DFT results

* H-covered Si(111), reaction BCl3(g) + H* → BCl2* + HCl(g) (exchange with a surface group; the two bonds swap partners) at a surface Si atom, 1.15 nm² cell: r2SCAN+rVV10 saddle-point distance R(B···Si) of the bond formed in the reaction 2.19 Å, saddle-point distance R(Cl···H) of the bond formed in the reaction 1.60 Å, saddle-point distance R(Si···H) of the bond broken in the reaction 1.88 Å, saddle-point distance R(B···Cl) of the bond broken in the reaction 2.33 Å, lower bound on the magnitude of the TS imaginary frequency 694 cm-1